Computed values

potassium niobium oxide (Pm-3m, no. 221), pressure: 12 GPa
functional: DFT-HSE06
calculated min. direct gap: 3.692 eV